First-principles data

formula & space group & case & theory & remark & highest-frequency Γ mode without LO–TO splitting [cm-1] \\
\hline
Mn$_{6}$CuZnN$_{2}$ & No. 123 & - & SevenNet-0 (machine-learned potential) & without LO-TO splitting & 555 \\
In2AlAsSb2 & Imm2 & -3% biaxial strain in the (001) plane & LDA & without LO-TO splitting & 338 \\
GeSi$_{3}$O$_{8}$ & No. 12 & biaxially strained by -2.4% in the (001) plane & PBEsol & without LO-TO splitting & 919 \\
Pb$_{5}$STe$_{4}$ & No. 12 & - & MACE-MPA-0 (machine-learned potential) & without LO-TO splitting & 204 \\
HfSeO & - & sheet, +0.5% biaxial strain in its plane & r2SCAN & without LO-TO splitting & 460 \\
wurtzite AlP & - & biaxially strained by +1% in the (0001) plane & GFN1-xTB (tight binding) & without LO-TO splitting & 359 \\
Na$_{2}$ZnHfO$_{4}$ & No. 12 & - & PBEsol & without LO-TO splitting & 603 \\
SnPtS4 & P-3m1 & - & MACE-MPA-0+D3(BJ) (machine-learned potential) & without LO-TO splitting & 337 \\